Compound	Symmetry	System	Theory	Wavenumber of the lowest-lying optical phonon at the Brillouin zone centre (negative if imaginary) [cm⁻¹]	Mean κ_lat (T = 300 K) [W/(m·K)]	Lattice contribution to the thermal conductivity normal to the c axis at room temperature [W/(m·K)]	Phonon thermal conductivity along the c-axis at room temperature [W/(m·K)]	Tr(κ_L)/3 at room temperature with zero isotopic mass variance [W/(m·K)]
TeO₃	R3̄c	at 2 GPa	r2SCAN meta-GGA	230.7	64.82	54.88	84.70	67.44